amorphous ternary oxide containing indium and gallium in a mole ratio of 1 to 1, O atom (neighbours In at 2.11 Å (which has 7 O), In at 2.13 Å (5 O), In at 2.17 Å (4 O), In at 2.27 Å (7 O); 2.96 Å from the defect) at an O vacancy (charge +1; the missing O was bonded to 3 In and 1 Ga; nearest metals In at 2.1 Å, In at 2.2 Å, In at 2.5 Å, Ga at 3.2 Å and Ga at 3.2 Å)
functional: r2SCAN meta-GGA
remark: a learned potential made the glass; this form is never the stable one in HSE06
net s spin on the atom (in its PAW sphere): 0.008 electrons
net p spin on the atom (in its PAW sphere): 0.055 electrons

freestanding (110)-oriented rutile TiO2 (P42/mnm) film 4 cation layers thick, bare
functional: r2SCAN on r2SCAN+rVV10 geometries
remark: not checked against measurements; these methods wrongly put other TiO2 phases below rutile
energy relative to the bulk rutile (P42/mnm) phase: 178.2 meV per cation

alpha-quartz silica, point defect Pt(i), net spin 1 μB at charge -1 and 0 μB at charge -2, in a metastable form at charge -1
functional: r2SCAN meta-GGA
remark: one charge is never the lowest (negative U)
mass-weighted displacement ΔQ between the charge states (-1/-2): 5.76 amu^½ Å
largest displacement of an atom between the charge states (-1/-2): 0.47 Å

perovskite SrTiO3 with 1 Sr replaced by Ba in a supercell of 4 formula units, (110) film at 0% biaxial strain, space group Pm, pseudocubic axes a ≤ b
functional: DFT (PBEsol)
remark: not checked against measurements; for one orientation of the dopants; omits the quantum motion that keeps real SrTiO3 non-polar; includes local shifts around the defects
mean polar displacement of Ti along a: 0.066 Å
mean polar displacement of Ti along b: 0.066 Å
mean polar displacement of Ti along c: 0.061 Å

bare Ru(0001) slab, reaction Ru(EtCp)2 → C14H17Ru* + H* (by C-H scission; Ru(EtCp)2 = bis(ethylcyclopentadienyl)ruthenium) at a full inhibitor layer of butanal (bound by butanal → C4H7O* + ½ H2; 3.8 per nm²), less one molecule per cell,, 1.57 nm² cell, gas at 10 Pa
functional: transition-state theory on optB88-vdW//r2SCAN+rVV10
remark: not checked against measurements; assumes that the H is carried off; the inhibitors move aside, over an unknown barrier; with estimated vibrations
log10 of the net rate per site in s⁻¹, ignoring competing reactions (150 °C): 4.2
log10 of the net rate per site in s⁻¹, ignoring competing reactions (250 °C): 4.1
log10 of the net rate per site in s⁻¹, ignoring competing reactions (350 °C): 3.8

Mg-doped wurtzite ZnO with Mg on 66.7% of cation sites, stress-free, one quasi-random Mg32Zn16O48 cell, lowest unconstrained path found for polarization reversal in 48 formula units
functional: r2SCAN meta-GGA
remark: not checked against measurements; the path passes a structure below both polar states; its saddle is one of uniform reversal
switching barrier: 22.2 meV per formula unit

amorphous Al2O3 with 7.2 OH per nm², reaction CoCp(CO)2 → Co(C5H5)(CO)* + CO (CoCp(CO)2 = dicarbonyl(cyclopentadienyl)cobalt), 1.11 nm² cell
functional: rev-vdW-DF2//r2SCAN+rVV10
remark: r2SCAN+rVV10 missed its lab check on barriers; one patch of a glass that a learned potential made; the slab has a lower form
transition-state energy (relative to the separated reactants): 0.89 eV

acetic acid adsorbed on Ge(100)-(2×1), with one OH and one H on each dimer, and every OH on the same side of the row, coverage 0.78 per nm², intact
functional: r2SCAN+rVV10
remark: not checked against measurements
adsorption energy (negative if bound): -0.91 eV

loss of one H atom from adsorbed CH3NH2 to the N/Ti-terminated TiN(100) surface, leaving CH2NH2* and H*
functional: r2SCAN+rVV10//rev-vdW-DF2
remark: not checked against measurements
reaction energy (each species adsorbed separately): 0.87 eV

fluorinated wurtzite ZnO(10-10), with 11.9 F per nm², ligand transfer F* + AlCl(CH3)2 → Cl* + AlF(CH3)2, which hands Cl to a top Zn atom (originally bonded to 4 F and 1 O), 1.34 nm² cell
functional: transition-state theory on r2SCAN+rVV10
remark: this method missed its lab check on barriers; a higher saddle may lie on the way; a lower path may exist; the products lie above the transition state; the surface is metastable, as it has a lower form
log10 of the rate constant of crossing the barrier in s⁻¹ (from the adsorbed state, 150 °C): 8.8
log10 of the rate constant of crossing the barrier in s⁻¹ (from the adsorbed state, 250 °C): 9.5
log10 of the rate constant of crossing the barrier in s⁻¹ (from the adsorbed state, 350 °C): 10.0

gas-phase dissociative electron attachment e⁻ + AlH(iPr) → Al(iPr) + H⁻
functional: CCSD(T)//ωB97X-D3(BJ)
remark: not checked against measurements
thermochemical threshold energy at 0 K: 1.24 eV

InGaZnO4 in the amorphous phase, Zn atom (bonded to 4 O; 3.40 Å from the defect) at an O vacancy holding two H (charge +2; as one H on metal and a hydroxyl; the missing O was bonded to 3 In and 1 Zn; nearest metals In at 1.8 Å, Zn at 2.0 Å, In at 2.4 Å, In at 2.6 Å and Ga at 3.5 Å)
functional: r2SCAN meta-GGA
remark: not checked against measurements; a learned potential made the glass; includes a lasting rearrangement of the glass; without the cell's charged background, about 0.2 eV higher per unit of positive charge; with the core hole its sign may differ
initial-state Zn 1s binding-energy shift (relative to its element's mean in the defect-free film): 0.11 eV
initial-state Zn 1s binding-energy shift (relative to the same atom without the defect): -0.09 eV

*CHOH → *COH + *H on CoSi2(111) (Si-terminated)
functional: rev-vdW-DF2
remark: not checked against measurements
reaction energy (each species adsorbed separately): 0.31 eV

monoclinic (P21/c) HfO2 with Si on 6.25% of the cation sites, clamped to the polar phase's (111) plane at 0% biaxial strain, in its own lowest orientation, one quasi-random Hf30Si2O64 cell
functional: DFT-LDA
remark: not checked against measurements; the monoclinic phase is strongly distorted
calculated band gap (counting any defect levels): 4.36 eV

zinc-blende GaP [F-43m], vacancy of Ga next to a vacancy of P, charge +2, spin 1, about Cs symmetry, nucleus: P with 4 Ga at 2.36 to 2.38 Å, 6.61 Å from the atom with the most spin, mean of 2 alike
functional: PBEsol on HSE06 geometries
remark: the isotropic part lacks core polarization; in a test radical the isotropic part was over 25% off the all-electron value
isotropic ³¹P hyperfine coupling a: 11.0 MHz
axial ³¹P hyperfine coupling b (A∥ = a + 2b): 8.48 MHz

4H-silicon carbide, Zr interstitial migration, path: the lowest for long-range travel within one plane, charge +4
functional: DFT (PBEsol)
remark: not checked against measurements
lowest principal value of the saddle's elastic dipole less the ground state's orientation average (positive if it expands the crystal): -11.6 eV
middle principal value of the saddle's elastic dipole less the ground state's orientation average (positive if it expands the crystal): -2.2 eV
highest principal value of the saddle's elastic dipole less the ground state's orientation average (positive if it expands the crystal): 10.7 eV